crystal & case & method & remark & result \\
\hline
amorphous GaZnO_x (Ga/Zn = 1/1) & O atom (bonded to 1 Ga and 2 Zn; 2.79 Å from the defect) at an O vacancy holding one H (charge -1; as H on metal; the missing O was bonded to 2 Ga and 2 Zn; nearest metals Ga at 1.7 Å, Zn at 2.1 Å, Ga at 2.3 Å, Zn at 2.4 Å and Zn at 2.8 Å) & LAK on r²SCAN geometries & such values missed their lab check; a learned potential made the glass; it may ionize in a larger cell; metals trap two of the electrons & C_Q (e²qQ/h) of ¹⁷O 4.69 MHz \\
bond-breaking step Si2H6* → SiH3SiH2* + H* on iodine-precovered molybdenum (110), 6.2 I nm⁻² & simulation cell of 1.12 nm² in the surface plane & harmonic transition-state theory on RPBE//rev-vdW-DF2 & any barrier to entering the layer is left out; the saddle is mainly another motion than the bond's breaking; may be too fast, as any rise to the separated fragments isn't counted; a reactant or product has no intact minimum & common logarithm of the reaction probability per surface collision from the gas phase at 300 °C, layer blocking not included -12.1 \\
a-InGaZnO (In:Ga:Zn = 2:1:1) & O atom (bonded to 1 In, 1 Ga and 2 Zn; 2.74 Å from the defect) at an O vacancy with one H 2.2 Å away (charge -1; as H on metal; the missing O was bonded to 1 In and 2 Ga; the metals nearest to the vacant site are Ga at 1.0 Å, Ga at 1.8 Å, In at 2.7 Å, In at 3.0 Å and Zn at 3.4 Å) & DFT (r2SCAN) & not checked against measurements; a learned potential made the glass; metals trap two of the electrons, and in HSE06 such forms are almost never as stable as charge +1; without the cell's charged background, about 0.2 eV higher per unit of positive charge; with the core hole its sign may differ & initial-state ΔBE(O 1s) vs. the O mean in the defect-free film 0.27 eV; O 1s binding energy shift in the initial-state approximation, relative to the same atom without the defect 0.09 eV \\
SiICH3 on the Mo/Si-terminated (110) surface of tetragonal MoSi2 & - & optB88-vdW//rev-vdW-DF2 & the same calculation in rev-vdW-DF2 missed its lab check; some starts fell apart, so it may be short-lived & formation energy with CH4(g), SiH4(g), HI(g) and H2(g) as reference species -1.80 eV \\